Computed values

Q: What does scalar-relativistic r2SCAN give for a free pair of neutral osmium and thallium atoms (lowest state found, E_int/Vnn, with Vnn the nuclear repulsion energy) (remark: not checked against measurements)?
A: The ratio of the interatomic potential to the unscreened nuclear Coulomb repulsion at 0.45 Å is 0.0409, the ratio of the interatomic potential to the unscreened nuclear Coulomb repulsion at 0.5 Å is 0.0315, the ratio of the interatomic potential to the unscreened nuclear Coulomb repulsion at 0.6 Å is 0.0196, the ratio of the interatomic potential to the unscreened nuclear Coulomb repulsion at 0.7 Å is 0.0127, the ratio of the interatomic potential to the unscreened nuclear Coulomb repulsion at 0.8 Å is 0.00849 and the ratio of the interatomic potential to the unscreened nuclear Coulomb repulsion at 0.9 Å is 0.00575.